Simulation summary

With GGA-PBE, we obtain for hexagonal YTiSeS (P63mc) a mass density of 5.29 g/cm3, an energy above the convex hull of competing phases of 128 meV per atom, a cohesive energy E_c of 5.32 eV per atom and a Fermi-level density of states of 0.65 per eV per atom.
Calculations on monoclinic lithium tin oxide Li4SnO4 (C2/m) with GGA-PBEsol yield a net spin moment of 0.00 μB per atom.
With r²SCAN, we obtain for orthorhombic cerium beryllium silicide CeBeSi2 (Cmcm) a mass density of 4.98 g/cm3, an energy above the convex hull of competing phases of 47 meV per atom, a cohesive energy E_c of 4.75 eV per atom and a Fermi-level density of states of 0.73 per eV per atom.
Calculations on rhombohedral yttrium scandium oxide YScO3 (R32) with r²SCAN yield a net spin moment of 0.00 μB per atom.
With HSE06, we obtain for monoclinic LuScCm2O6 (P21/c) a theoretical min. direct gap of 5.83 eV.
Calculations on V3Os5Si (P3m1) with r²SCAN yield an E_f of -0.28 eV per atom.
Calculations on Rb2NiCl6 (Fm-3m) with r2SCAN+rVV10 yield a mean atomic volume of 25.1 A^3/atom.
Calculations on cubic Y-Ru compound YRu (Pm-3m) with r²SCAN yield an E_f of -0.29 eV per atom.
With HSE06, we obtain for Li2FeO3 (Fddd) an E_f of -1.76 eV per atom.
With r2SCAN+rVV10, we obtain for BaCr2Bi2 (I4/mmm) a mean atomic volume of 28.5 A^3/atom.
With r²SCAN, we obtain for orthorhombic lithium magnesium zinc nitride Li3Mg2ZnN3 (Imm2) a net spin moment of 0.00 μB per atom.
Calculations on triclinic MgSO3·5H2O (P1) with r2SCAN+rVV10 yield a mass density of 1.95 g/cm3, an energy above the convex hull of competing phases of 40 meV per atom and a cohesive energy E_c of 3.86 eV per atom.